{"compound": "Al2Te3", "space_group": "Cc", "method": "r2SCAN+rVV10", "E_form [eV atom⁻¹]": -0.53, "expt.": "Al2Te3 (phase not stated): formation enthalpy -78 kcal/mol, or -0.676 eV/atom (298 K, combustion microbomb calorimetry)"}
{"compound": "LaMg2SnN (lanthanum magnesium tin nitride)", "space_group": "P4/mmm", "method": "r2SCAN meta-GGA", "E_form [eV atom⁻¹]": -0.77}